crystal  symmetry  case  theory  conduction band minimum below the vacuum level [eV]
CaCuBi(010)  Pnma  film thickness 6.9 Å  HSE06  3.55
Ag2HgGeSe3Te  Cm  (010) surface, 12.6 Å film  HSE06  4.78